Simulation summary

Crystal & Space group & Theory & Rigidity modulus [GPa] & E-modulus [GPa] & Negative ratio of transverse to axial strain & D$_{calc}$ [g/cc] & Inverse volume compressibility [GPa] & Universal anisotropy index A^U \\
\hline
La3CuAl3Sn2 & P-62m & DFT-r2SCAN & 32.8 & 84.2 & 0.28 & 5.91 & 64.1 & 1.9 \\